Calculated properties

## OsHo₄Ge in Pnma, orthorhombic
r2SCAN+rVV10 results
mean atomic volume: 24.0 Å³ per atom

## Nb₂ScO₆ in P2₁/c, monoclinic
r²SCAN results
mean atomic volume: 11.9 Å³ per atom